First-principles data

N on O's site next to interstitial H in monoclinic ZrO2 (P21/c) (charge -1, spin 1/2, on the O site with 3 Zr at a mean 2.09 Å, about C1 symmetry, nucleus: Zr with 7 O at 2.03 to 2.28 Å, 3.35 Å from the atom with the most spin) was studied in r2SCAN on HSE06 geometries (remark: not checked against measurements; this charge is never the stable one), where its quadrupole coupling eQVzz/h of ⁹¹Zr equals -22.5 MHz.